- breaking of the silicon-silicon bond in Si(SiH$_3$)$_3$-SiH$_3$ (a molecular model of silicon) by the HF$_2$⁻ ion in water, 3 additional explicit waters, etchant concentration 1 mol/L, associative mechanism, alternative to the lowest-energy path located: PBE0-D3(BJ)/SMD//B3LYP-D4 (remark: this method missed its lab check) Gibbs free energy of activation ΔG‡ at 25 °C for the greatest climb from the reactants or any previously reached minimum 141.6 kJ/mol
- aqueous Si-Si cleavage reaction between HF and the SiF$_3$-SiH$_3$ cluster model of silicon, microsolvated by 3 extra waters, 1 mol/L etchant, associative route: ωB97M-V/SMD//B3LYP-D4 (remark: this method missed its lab check; a lower path may exist) Gibbs free energy of activation ΔG‡ at 25 °C for the greatest climb from the reactants or any previously reached minimum 102.9 kJ/mol, log10(k$_{Eyring}$/s⁻¹) per bond at 25 °C with 1 mol/L etchant -5.2, Eyring log(k$_2$/M⁻¹ s⁻¹) per bond at 25 °C and infinite dilution -5.2
- SiH$_2$(GeH$_3$)-GeH$_3$ + HF$_2$⁻ + NH$_4$⁺ reaction (aqueous, Si-Ge cleavage, SiGe cluster model), associative alternative to the most favorable pathway found, 1 M etchant as a preformed complex, 3 added explicit waters: ωB97M-V/SMD//B3LYP-D4 (remark: this method missed its lab check; ωB97M-V's barriers for Ge and SiGe are far above those from measured etch rates) Gibbs free energy of activation ΔG‡ at 25 °C for the greatest climb from the reactants or any previously reached minimum 92.9 kJ/mol
- oxidation by aqueous H$_2$O$_2$ of the Si–Si bond in silicon modeled as a Si(SiH$_3$)$_2$(OH)–SiH$_3$ cluster, 1 further explicit water, etchant at 1 mol/L, an alternative to the lowest path found, one-step oxidation: DLPNO-CCSD(T)/CBS//B3LYP-D4 plus ωB97M-V/SMD solvation (remark: this method missed its lab check) Gibbs free energy of activation ΔG‡ at 25 °C for the greatest climb from the reactants or any previously reached minimum 118.1 kJ/mol
- aqueous cleavage of the Ge-O bond of Ge(OH)3-OSiH3 (a cluster model of SiGe's oxide) by HF2⁻ with NH4⁺, 3 additional explicit water molecules, 1 M preassociated etchant, associative pathway: PBE0-D3(BJ)/SMD//B3LYP-D4 (remark: this method missed its lab check; the vibrations don't confirm a saddle) Gibbs free energy of activation ΔG‡ at 25 °C for the greatest climb from the reactants or any previously reached minimum 30.5 kJ/mol, log₁₀(k$_{TST}$/s⁻¹) per bond (25 °C, [preassociated etchant] = 1 M) 7.5
- hydrolytic cleavage of the tantalum–oxygen bond of the Ta$_2$O$_5$ model compound TaO(OH)$_2$-OTaO(OH)$_2$ by H$_3$O⁺ in aqueous acid, 4 additional explicit water molecules, 1 M etchant, hydrolysis: PBE0-D3(BJ)/SMD//B3LYP-D4 (remark: this method missed its lab check; the metal has fewer neighbors than in many solids, so may react far more easily than its film; the metal may hold too few waters; ωB97M-V's barriers on metals are below measured ones; forms with a further bridge, which can be much lower, were left out) Gibbs free energy of activation ΔG‡ at 25 °C for the greatest climb from the reactants or any previously reached minimum 65.1 kJ/mol, log10(k$_{Eyring}$/s⁻¹) per bond at 25 °C with 1 mol/L etchant 1.4
- aqueous cleavage of the Si-O bond of Si(OH)2-O in the ring Si(OH)2O(SiH2O)4 (a cluster model of SiO2) by acid hydrolysis with H3O⁺, microsolvated by 3 extra waters, 1 mol/L etchant, associative route: ωB97M-V/SMD//B3LYP-D4 (remark: this method missed its lab check; probably too high, as the hydronium must stay beside the bond) Gibbs free energy of activation ΔG‡ at 25 °C for the greatest climb from the reactants or any previously reached minimum 87.4 kJ/mol, log10(k$_{Eyring}$/s⁻¹) per bond at 25 °C with 1 mol/L etchant -2.5, Eyring log(k$_2$/M⁻¹ s⁻¹) per bond at 25 °C and infinite dilution -2.5
- the aqueous cleavage of the B-O bond of BF2-OSi(OH)3 (a cluster model of borosilicate glass) by water (helped by H3PO4), 3 further explicit waters, etchant at 1 mol/L, associative path: LC-ωPBE-D3(BJ)/SMD//B3LYP-D4 (remark: this method missed its lab check) overall free-energy barrier ΔG‡ (25 °C, largest climb from the reactants or any earlier minimum, even an off-pathway one) 48.7 kJ/mol, log10(k$_{Eyring}$/s⁻¹) per bond at 25 °C with 1 mol/L etchant 4.3
- the aqueous cleavage of the Al-O bond of Al(OH)2(H2O)-OAl(OH)2(H2O) (a cluster model of Al2O3) by Cl⁻, 3 further explicit waters, etchant at 1 mol/L, a path on which the metal first binds the new group: PBE0-D3(BJ)/SMD//B3LYP-D4 (remark: this method missed its lab check; the metal has fewer neighbors than in many solids, so may react far more easily than its film; the metal may hold too few waters; ωB97M-V's barriers on metals are below measured ones; forms with a further bridge, which can be much lower, were left out) Gibbs free energy of activation ΔG‡ at 25 °C for the greatest climb from the reactants or any previously reached minimum 47.5 kJ/mol, log10(k$_{Eyring}$/s⁻¹) per bond at 25 °C with 1 mol/L etchant 4.5
- the aqueous cleavage of the Si-Si bond of SiH(OH)2-SiH3 (a cluster model of silicon) by HF2⁻, 3 further explicit waters, etchant at 1 mol/L, associative path: ωB97M-V/C-PCM//B3LYP-D4 (remark: this method missed its lab check) Gibbs free energy of activation ΔG‡ at 25 °C for the greatest climb from the reactants or any previously reached minimum 53.8 kJ/mol, log10(k$_{Eyring}$/s⁻¹) per bond at 25 °C with 1 mol/L etchant 3.4
- aqueous cleavage of the Si-Si bond of SiH2(OH)-SiH2CH3 (a cluster model of carbon-doped silicon) by OH⁻, microsolvated by 3 extra waters, 1 mol/L etchant, associative route: r2SCAN-D4/SMD//B3LYP-D4 (remark: this method missed its lab check) Gibbs free energy of activation ΔG‡ at 25 °C for the greatest climb from the reactants or any previously reached minimum 67.5 kJ/mol, log10(k$_{Eyring}$/s⁻¹) per bond at 25 °C with 1 mol/L etchant 1.0
- Si–N bond cleavage by aqueous OH⁻ in the silicon nitride cluster model Si(OH)$_3$-NH$_2$, no further explicit waters, etchant at 1 mol/L, associative path: r2SCAN-D4/SMD//B3LYP-D4 (remark: this method missed its lab check; with so few waters the separated reactants lie too high, so the etchant seems too reactive; ωB97M-V's Si-N barriers are far below those from measured etch rates) Gibbs free energy of activation ΔG‡ at 25 °C for the greatest climb from the reactants or any previously reached minimum 83.6 kJ/mol, log10(k$_{Eyring}$/s⁻¹) per bond at 25 °C with 1 mol/L etchant -1.9
- Si–C bond cleavage by aqueous F⁻ in the low-k organosilicate cluster model SiF$_3$-CH$_3$, microsolvated by 3 extra waters, 1 mol/L etchant, associative route: r2SCAN-D4/SMD//B3LYP-D4 (remark: this method missed its lab check) overall free-energy barrier ΔG‡ (25 °C, largest climb from the reactants or any earlier minimum, even an off-pathway one) 111.0 kJ/mol, log10(k$_{Eyring}$/s⁻¹) per bond at 25 °C with 1 mol/L etchant -6.7
- Si–Cl bond cleavage in SiCl$_3$-Cl by H2O in aqueous solution, neat H₂O, associative path, 3 added explicit H₂O: ωB97M-V/C-PCM//B3LYP-D4 (remark: this method missed its lab check) Gibbs free energy of activation ΔG‡ at 25 °C for the greatest climb from the reactants or any previously reached minimum 47.8 kJ/mol, log10 of the Eyring rate constant per bond (s⁻¹) in pure water at 25 °C 4.4
- Si–O bond cleavage in Si(OH)$_3$-OB(OH)$_3$⁻ (borosilicate glass cluster model) by HF in aqueous solution, microsolvated by 3 extra waters, 1 mol/L etchant, associative route: r2SCAN-D4/SMD//B3LYP-D4 (remark: this method missed its lab check) Gibbs free energy of activation ΔG‡ at 25 °C for the greatest climb from the reactants or any previously reached minimum 57.8 kJ/mol, log10(k$_{Eyring}$/s⁻¹) per bond at 25 °C with 1 mol/L etchant 2.7
- silicon nitride wet-etch step in which two HF molecules cleave the Si-N bond of the model cluster Si(NH$_2$)$_3$-NH$_2$ in water, associative alternative to the most favorable pathway found, 1 M etchant as a preformed complex, 3 added explicit waters: r2SCAN-D4/SMD//B3LYP-D4 (remark: this method missed its lab check; ωB97M-V's Si-N barriers are far below those from measured etch rates) Gibbs free energy of activation ΔG‡ at 25 °C for the greatest climb from the reactants or any previously reached minimum 42.8 kJ/mol
- aqueous cleavage of the Si-O bond of SiF3-OB(OH)3⁻ (a cluster model of borosilicate glass) by HF with H3O⁺, 3 additional explicit water molecules, 1 M preassociated etchant, associative pathway: ωB97M-V/SMD//B3LYP-D4 (remark: this method missed its lab check) Gibbs free energy of activation ΔG‡ at 25 °C for the greatest climb from the reactants or any previously reached minimum 25.6 kJ/mol, log₁₀(k$_{TST}$/s⁻¹) per bond (25 °C, [preassociated etchant] = 1 M) 8.3
- wet-etch step in which aqueous OH⁻ breaks the Si-N bond of the SiCN cluster model Si(CH$_3$)(OH)$_2$-NHSiH$_3$, 3 additional explicit waters, etchant concentration 1 mol/L, associative mechanism, alternative to the lowest-energy path located: LC-ωPBE-D3(BJ)/SMD//B3LYP-D4 (remark: this method missed its lab check; ωB97M-V's Si-N barriers are far below those from measured etch rates) Gibbs free energy of activation ΔG‡ at 25 °C for the greatest climb from the reactants or any previously reached minimum 72.4 kJ/mol
- aqueous Si(OH)$_3$-OGe(OH)$_3$ + HF reaction (Si–O cleavage, SiGe oxide cluster model), microsolvated by 3 extra waters, 1 mol/L etchant, associative route: ωB97M-V/SMD//B3LYP-D4 (remark: this method missed its lab check) Gibbs free energy of activation ΔG‡ at 25 °C for the greatest climb from the reactants or any previously reached minimum 47.8 kJ/mol, log10(k$_{Eyring}$/s⁻¹) per bond at 25 °C with 1 mol/L etchant 4.4, Eyring log(k$_2$/M⁻¹ s⁻¹) per bond at 25 °C and infinite dilution 4.4
- Si–N bond scission in aqueous Si(NH$_2$)$_3$-NHSi(CH$_3$)$_3$, a molecular model of SiCN, by H2O with the aid of H$_3$PO$_4$, extra explicit H2O: 3, etchant: 1 M, path: second alternative to the lowest found, mechanism: associative: ωB97M-V/C-PCM//B3LYP-D4 (remark: this method missed its lab check; ωB97M-V's Si-N barriers are far below those from measured etch rates) Gibbs free energy of activation ΔG‡ at 25 °C for the greatest climb from the reactants or any previously reached minimum 86.9 kJ/mol
- the aqueous cleavage of the B-O bond of B(OH)2-OSi(OH)3 (a cluster model of borosilicate glass) by HF with HCl, 3 further explicit waters, etchant at 1 mol/L, its parts already together, an alternative to the lowest path found, associative path: LC-ωPBE-D3(BJ)/SMD//B3LYP-D4 (remark: this method missed its lab check) Gibbs free energy of activation ΔG‡ at 25 °C for the greatest climb from the reactants or any previously reached minimum 45.5 kJ/mol
- wet-etch step in which aqueous HF$_2$⁻ breaks the Si-O bond of the SiO$_2$ cluster model SiF$_3$-OSi(OH)$_3$, microsolvated by 3 extra waters, 1 mol/L etchant, associative route: LC-ωPBE-D3(BJ)/SMD//B3LYP-D4 (remark: this method missed its lab check) Gibbs free energy of activation ΔG‡ at 25 °C for the greatest climb from the reactants or any previously reached minimum 30.2 kJ/mol, log10(k$_{Eyring}$/s⁻¹) per bond at 25 °C with 1 mol/L etchant 7.5
- aqueous cleavage of the Sb-O bond of Sb(OH)2-OSb(OH)2 (a cluster model of the native oxide of a III-V compound of Sb) by water, associative reaction in pure water with 3 more waters included explicitly, alternative to the lowest route found: ωB97M-V/C-PCM//B3LYP-D4 (remark: this method missed its lab check; rough, as a constrained structure stands in for a saddle) Gibbs free energy of activation ΔG‡ at 25 °C for the greatest climb from the reactants or any previously reached minimum 82.5 kJ/mol
- aqueous cleavage of the B-O bond of B(OH)2-OPO(OH)2 (a cluster model of borophosphosilicate glass) by HF with H3O⁺, 3 additional explicit water molecules, 1 M preassociated etchant, associative pathway: LC-ωPBE-D3(BJ)/SMD//B3LYP-D4 (remark: this method missed its lab check) Gibbs free energy of activation ΔG‡ at 25 °C for the greatest climb from the reactants or any previously reached minimum 36.2 kJ/mol, log₁₀(k$_{TST}$/s⁻¹) per bond (25 °C, [preassociated etchant] = 1 M) 6.5